First-principles data

- amorphous InGaZnO4 with 6.9 OH per nm², band of the Si-O stretch of O bonded to Ga and Si (mixed with the Ga-O stretch of O bonded to Ga and Si; one mode per cell) at the reacting site before the step O-H* + O-SiMe2(NMe2)* → (O)2SiMe2* + HNMe2 (earlier: SiMe2(NMe2)2 binds at O-H and loses NMe2 as HNMe2), 1.2 nm² cell: rev-vdW-DF2 (remark: such values missed their lab check in r2SCAN+rVV10; one small patch, and a learned potential made the glass) harmonic frequency 960 cm⁻¹
- amorphous oxide with a metal composition of In:Ga:Zn = 3:1:1, O atom (bonded to 2 In and 1 Zn; 2.79 Å from the defect) at an O vacancy (charge +2; the missing O was bonded to 3 In and 1 Zn; nearest metals In at 2.5 Å, In at 2.6 Å, Zn at 2.7 Å, In at 2.9 Å and In at 3.4 Å): DFT (r2SCAN) (remark: not checked against measurements; a learned potential made the glass; without the cell's charged background, about 0.2 eV higher per unit of positive charge; with the core hole its sign may differ) initial-state O 1s core-level binding energy shift relative to the O average in the defect-free film -0.11 eV, initial-state chemical shift of the O 1s XPS binding energy from the same atom's defect-free value 0.01 eV
- α-cristobalite SiO2(101) with 4.9 single silanols per nm², band of the symmetric Al-C stretch of CH3 bonded to Al (mixed with the rock of CH3 bonded to Al; the higher in wavenumber of 2 such; one mode per cell) at the reacting site after the step O-SiMe3* + Al2Me6 → O-Al2Me5* + SiMe4 (earlier: SiMe3(NMe2) binds at O-H and loses NMe2 as HNMe2), 1.6 nm² cell: rev-vdW-DF2 (remark: not checked against measurements; the product may have lower forms) infrared band strength per cell for out-of-plane polarisation 2.2 km/mol
- Zn(C$_{2}$H$_{5}$)$_{2}$* on O-precovered Ru(0001), 9.8 O nm⁻², 1.02 nm² cell: rev-vdW-DF2 (remark: it may split as it lands) d(H_ads–Ru_surf), shortest 1.99 angstrom, longest Zn-C bond length in the adsorbate 2.01 angstrom, longest C–C bond in the adsorbed species 1.53 angstrom
- tetragonal tantalum metal (space group P4$_{2}$/mnm), interstitial H atom (H$_{i}$), under 1 bar of H2, if no compound forms: PBEsol on rescaled r2SCAN geometries (remark: beyond the dilute limit, so only a formal value) log10 of the equilibrium concentration of dissolved H in atoms per host atom at 100 °C 5.2, log10 of the equilibrium concentration of dissolved H in atoms per host atom at 400 °C 1.1, log10 of the equilibrium concentration of dissolved H in atoms per host atom at 800 °C -0.7
- bare, unpassivated (10-10) GaN, Cl atom (bonded to Ga of the surface) of reacted Cl2 (split into Cl (on N) and Cl (on Ga)), coverage 1.01 per nm²: HSE06 ΔSCF on r2SCAN+rVV10 geometries (remark: its lab check passed, but had no case like this; other products may be lower) Cl 2p3/2 binding energy (referenced to the vacuum level of the adsorbate-free surface, calibrated to one measured line) 203.35 eV
- a Si dangling bond (backed by three C) near the interface of SiO2 on 4H-SiC(11-20), 0.8 Å into the 4H-SiC from interface 2, total charge -1, reaction: Si-H → H in one of that atom's back bonds: DFT (r2SCAN) (remark: one path at one site in one model; the same calculation in HSE06 missed its lab check) energy of the transition state relative to the neutral passivated site alone and an electron at the conduction edge of 4H-SiC 3.71 eV, energy of the final state relative to the neutral passivated site alone and an electron at the conduction edge of 4H-SiC 3.54 eV
- AlF* + H* → Al* + HF* on the Pt(111) surface: harmonic transition-state theory on optB88-vdW//rev-vdW-DF2 (remark: the same calculation in rev-vdW-DF2 missed its lab check on barriers; no saddle, and the path may rise further) log10 of the forward rate coefficient in s⁻¹ per surface site at 200 °C, for unit coverages of the reactants -10.6, log10 of the forward rate coefficient in s⁻¹ per surface site at 300 °C, for unit coverages of the reactants -6.0, log10 of the forward rate coefficient in s⁻¹ per surface site at 400 °C, for unit coverages of the reactants -2.7, log10 of the backward rate constant in site⁻¹ s⁻¹ at 300 °C and unit coverages 13.1
- Co substituting for Sc at the coincidence interface of Al3Sc(111) with N-terminated WC-type TaN(0001), substituting on the most open Sc site, one solute atom per 0.87 nm², matched at 1:4 surface cells, rotated by 0°, TaN strained by -1.6% and -1.6%: DFT (r2SCAN) (remark: not checked against measurements; an idealized interface, with no sites tried inside the TaN) bulk-to-segregation-site energy difference for the solute, substitutional in bulk Al$_{3}$Sc as reference (negative = exothermic segregation) -0.37 eV
- reactant complex of the gas-phase ligand exchange MoH2(EtCp)2 + Zn(C2H5)2 → MoH(C2H5)(EtCp)2 + ZnH(C2H5), singlet: PBE0-D3(BJ)//ωB97X-D3(BJ) (remark: not checked against measurements) relative enthalpy ΔH at 298 K (isolated reactants taken as zero) -51.5 kJ/mol
- hydrolytic Si–N scission by the acid H3O⁺(aq) in a SiF3-NHSi(OH)3 cluster representing silicon nitride, plus 3 explicit H2O, etchant conc. 1 M, proceeding associatively: LC-ωPBE-D3(BJ)/SMD//B3LYP-D4 (remark: this method missed its lab check; the change with temperature is unreliable; ωB97M-V's Si-N barriers are far below those from measured etch rates) log10 of the Eyring rate constant per bond (s⁻¹) at 80 °C and 1 M etchant 2.7, log10 of the Eyring rate constant per bond (s⁻¹) at 160 °C and 1 M etchant 2.5
- amorphous oxide with a metal composition of In:Ga:Zn = 2:1:1, O atom (bonded to 1 In, 1 Ga and 2 Zn; 3.90 Å from the defect) at interstitial H (charge -1; as a hydroxyl; nearest metals Ga at 2.2 Å, Zn at 2.3 Å, In at 2.4 Å, In at 3.0 Å and In at 3.0 Å): DFT (r2SCAN) (remark: such values missed their lab check; a learned potential made the glass; it may ionize in a larger cell; metals trap two of the electrons, and in HSE06 such forms are almost never as stable as charge +1) ¹⁷O NMR quadrupolar coupling parameter C_Q 3.42 MHz, electric field gradient asymmetry parameter 0.32
- β-trisilicon tetranitride, C–Mg defect pair (CN–MgSi), charge 0, spin 1/2, on the N site with 3 Si at a mean 1.73 Å, about C1 symmetry, nucleus: Si with 3 N at 1.71 to 1.73 Å and 1 C at 1.91 Å, 1.91 Å from the atom with the most spin, the lower in isotropic coupling's size of 2 such: hybrid DFT (HSE06) (remark: the isotropic part lacks core polarization) smallest-magnitude principal value of the ²⁹Si hyperfine tensor 12.0 MHz, intermediate-magnitude principal value of the ²⁹Si hyperfine tensor 17.2 MHz, largest-magnitude principal value of the ²⁹Si hyperfine tensor 19.3 MHz
- clean (0001)-oriented α-Al$_{2}$O$_{3}$ surface, W atom (bonded to O and 4 Cl, and to O of the surface) of intact adsorbed WOCl4, coverage 0.73 per nm²: HSE06 ΔSCF on r2SCAN+rVV10 geometries (remark: its lab check passed, but had no case like this; partly dissociated, with a bond stretched by over 18%; its calibration, in a metal, may not carry over; at best metastable, as a reacted form is lower; a bond of the surface opens; less sure, as electrons probably drifted into a level that the hole pulls down; functionals disagree widely; less sure for a transition metal in a compound) W 4f7/2 binding energy (referenced to the vacuum level of the adsorbate-free surface, calibrated to one measured line) 41.77 eV
- aluminium nitride, Ca–vacancy defect pair (CaAl–VN), in its lowest form at each charge: hybrid DFT (HSE06) (remark: not checked against measurements) change in defect formation energy at -1.5% volumetric strain under hydrostatic deformation, charge state +1, Fermi level at the VBM 220 meV, change in defect formation energy at +1.5% volumetric strain under hydrostatic deformation, charge state +1, Fermi level at the VBM -226 meV, E$_{form}$(ε$_{biax}$ = -2%) − E$_{form}$(ε$_{biax}$ = 0), (001) plane, q = +1, E$_{F}$ = E$_{V}$ 373 meV, E$_{form}$(ε$_{biax}$ = +2%) − E$_{form}$(ε$_{biax}$ = 0), (001) plane, q = +1, E$_{F}$ = E$_{V}$ -444 meV, E$_{form}$(ε = -1%) − E$_{form}$(ε = 0), uniaxial σ ∥ [100], q = +1, E$_{F}$ = E$_{V}$, lowest-energy orientation 40 meV, E$_{form}$(ε = +1%) − E$_{form}$(ε = 0), uniaxial σ ∥ [100], q = +1, E$_{F}$ = E$_{V}$, lowest-energy orientation -85 meV
- 4H-carborundum, S–vacancy defect pair (SC–VC), 4H polytype, charge +1, spin 1/2, on the hexagonal site of C and the quasi-cubic site of C, about Cs symmetry, nucleus: Si with 3 C at 1.88 to 1.91 Å, with the most spin, mean of 2 alike: r2SCAN on HSE06 geometries net unpaired spin inside the atomic Voronoi polyhedron 0.222 electrons